First-principles data

Ti<sub>2</sub>SiAs<sub>3</sub> (P-4m2), Hf<sub>Ti</sub> center, substitution level 1/8 by rSCAN -> electronic density of states near the Fermi level (within about 0.4 eV) 0.313 states/eV per atom
Rb2LiCrBr6 (P-3m1) by HISS -> net magnetization 0.30 μ_B/atom
TlCdAsBr<sub>6</sub> (P312), (11-20) face, film 13.9 angstroms in thickness by r2SCAN+SOC (remark: doubtful: it includes the strain energy of another functional's geometry) -> surface formation energy 0.08 J/m²
MgZrN2 (I41/amd), (110) surface, 14.1 Å film by mTASK -> VBM depth below vacuum 3.20 eV
In<sub>4</sub>Al<sub>3</sub>As<sub>6</sub>Sb (Cm), neutral V<sub>As</sub> center (site 2 of 6), 42-atom host supercell by PBEsol -> theoretical HOMO-LUMO gap 0.000 eV
HfGeTe (P4/nmm), (100) face, film 7.7 angstroms in thickness by r2SCAN -> electron work function 4.43 eV
Sr<sub>3</sub>Cd<sub>2</sub>P<sub>4</sub> (C2/m), C<sub>P</sub> center (8-fold site), substitution level 1/16 by PET-OMat-S (machine-learned potential) -> substitution energy 3.57 eV
ordered BaSi<sub>0.25</sub>Ge<sub>0.75</sub>N<sub>2</sub> (P-4) by TASK -> CBM effective mass 0.97 m_e